Calculated properties

Compound; Symmetry; Case; Functional; Remark; Electron affinity χ from a semilocal functional [eV]; VBM depth below vacuum (semi-local functional) [eV]
AlCuTeS; #9; (0 1 0)-oriented surface; r2SCAN+rVV10; -; 3.56; 5.38
BaBiO2Cl; Cmcm; (010) surface; r2SCAN+rVV10; -; 2.36; 6.05
orthorhombic lithium thiogallate; -; (0 1 0)-oriented surface; r2SCAN+rVV10; -; 3.06; 6.72
Rb2HgSnTe4; I-42m; (110) surface; r2SCAN+rVV10; about 2.0 eV more on a face of like energy; 2.55; 3.32
In₆TeO₁₂; #148; (0001)-oriented surface; r2SCAN; -; 5.48; 7.39
calcium-ferrite-type CaGa₂O₄; #62; (0 0 1)-oriented surface; r2SCAN+rVV10; -; 1.50; 5.61
potassium tin telluride K₂SnTe₃; #64; (0 0 1)-oriented surface; r2SCAN+rVV10; about 0.4 eV less on a face of like energy; 4.31; 5.51
strontium titanium oxide Sr₃TiO₅; #140; (1 0 1)-oriented surface; r2SCAN+rVV10; "about 2.7 eV less on a face of like energy; the crystal distorts in a learned potential"; 1.36; 4.77
Pb₂SiS₆; #72; (1 1 0)-oriented surface; r2SCAN+rVV10; the crystal distorts in a learned potential; 4.45; 5.43
Pd4Te3Cl4; P-1; (011) surface; r2SCAN+rVV10; -; 5.30; 6.03
Cd2P2O7; C2/m; (110) surface; r2SCAN; -; 3.31; 7.05
lanthanum bismuth oxide La₃BiO₆; #148; (0001)-oriented surface; r2SCAN; -; 0.59; 3.70